DFT results

A recoiling W atom in WS2 (2H polytype, bonded to 6 S, 150-atom cell at 0 K, at r2SCAN+rVV10's lattice, kicked along [-1 0.5 0.5 0.29], 24° from pointing at a bonded neighbour, on a line that passes 1.0 Å from the S atom 2.2 Å ahead, one trajectory after a recoil of 20.6 eV) was studied in RPBE on r2SCAN geometries (remark: not checked against measurements), where its energy stored in the relaxed damage equals 9.43 eV. Within HSE06 on r2SCAN geometries, a recoil event initiated on the silicon sublattice of disilicon dinitride oxide (Si2N2O) (sinoite, axes c < b < a, struck atom with 3 N and 1 O bonds, 200-atom supercell at 0 K, kick tilted about 3° from [-100], 15° from aiming at a bonded neighbour, straight-line impact parameter 0.2 Å relative to the Si atom 3.1 Å ahead, single MD run after a 27.1 eV kick) (remark: not checked against measurements) is found to have an energy stored in the relaxed damage of 8.66 eV. Within RPBE on r2SCAN geometries, a recoil event initiated on the antimony sublattice of antimony telluride (Sb2Te3) (tetradymite structure, PKA bonded to 6 Te, 140-atom supercell at 0 K, r2SCAN+rVV10 lattice, recoil along [-0.49 -0.51 1 -0.26], 24° from the nearest bond direction, impact parameter 1.3 Å with the Te atom 2.9 Å ahead, single trajectory at 13.1 eV recoil energy) (remark: not checked against measurements) is found to have an energy stored in the relaxed damage of 3.04 eV. A recoil event initiated on the nitrogen sublattice of boron nitride (BN) (hexagonal BN structure, bonded to 3 B, 192-atom cell at 0 K, at r2SCAN+rVV10's lattice, kicked about 3° off [10-10], 57° from pointing at a bonded neighbour, on a line that passes 0.1 Å from the B atom 2.9 Å ahead, one trajectory after a recoil of 32.6 eV) was studied in RPBE on r2SCAN geometries (remark: not checked against measurements), where its energy stored in the relaxed damage equals 9.46 eV.